formula & space group & functional & colour CIELAB (L*) & colour CIELAB (a*) & colour CIELAB (b*) & colour CIELAB (C*) \\
\hline
orthorhombic Hf3InP (hafnium indium phosphide) & Cmcm, orthorhombic & r2SCAN meta-GGA & 74 & 2 & 3 & 3 \\
FeCu4ZnAl2 & P4/mmm & r2SCAN meta-GGA & 75 & 3 & -5 & 6 \\
HfZrZn2Al & Amm2 & r2SCAN meta-GGA & 76 & 3 & -1 & 3 \\
NiIr2Sn4 & R-3m & r2SCAN meta-GGA & 76 & 0.00 & 1 & 1 \\
tetragonal SrMgIrGe2 (strontium magnesium iridium germanide) & I-4m2, tetragonal & r2SCAN meta-GGA & 71 & -3 & -3 & 4 \\
hexagonal Sc4AuSnN2 (scandium gold tin nitride) & P-6m2, hexagonal & r2SCAN meta-GGA & 73 & 3 & 8 & 8 \\
monoclinic SnTe5 (tin telluride) & P2/m, monoclinic & r2SCAN+rVV10 & 89 & -2 & -1 & 2 \\
Mg5In4 & P63/mcm & r2SCAN meta-GGA & 95 & 0.00 & 0.00 & 0.00 \\
SrScPt2 & P4/mmm & r2SCAN meta-GGA & 79 & -2 & 14 & 14 \\
hexagonal intermetallic Gd6FeBi2 & P-62m, hexagonal & r2SCAN+rVV10 & 70 & 3 & -1 & 3 \\
cubic intermetallic Ca12Zn6Sn & Im-3, cubic & r2SCAN meta-GGA & 82 & 1 & 1 & 2 \\
SrMgIn11 & C2/m & r2SCAN meta-GGA & 93 & 0.00 & -1 & 1 \\
rhombohedral Pt4B (platinum boride) & R-3m, rhombohedral & r2SCAN meta-GGA & 81 & 7 & 4 & 8 \\
Zr2SnP & R3m & r2SCAN meta-GGA & 76 & -2 & 1 & 2 \\
orthorhombic intermetallic SrAuCd & Pnma, orthorhombic & r2SCAN meta-GGA & 81 & 1 & 2 & 2 \\
orthorhombic intermetallic YRhAl & Pnma, orthorhombic & r2SCAN meta-GGA & 77 & 2 & -1 & 2 \\